{"formula": "triclinic Mo3UY23LaO48", "sg": "P1", "xc": "r²SCAN", "calculated density [g cm⁻³]": 5.53, "cohesive energy (E_coh) [eV atom⁻¹]": 6.99}
{"formula": "hexagonal ordered WSe1.5S0.5", "sg": "P6_3/mmc", "xc": "r²SCAN+rVV10", "calculated energy gap [eV]": 1.10}
{"formula": "triclinic ReNbO6", "sg": "P-1", "case": "(001) facet", "xc": "HSE06, as a correction to r²SCAN+rVV10", "ionization energy (HSE06) [eV]": 9.64, "EA (HSE06, most stable surface) [eV]": 7.70}
{"formula": "orthorhombic In16SbTe7S16", "sg": "Cmm2", "xc": "HSEsol", "atomic volume [Å3/atom]": 31.3}